tetragonal CaGe₂Pd₄ (001) (space group P4₂/mnm), 5.8 Å film
functional: GGA-PBEsol
density of states N(E) averaged over approximately E_F ± 0.2 eV: 0.385 states/eV per atom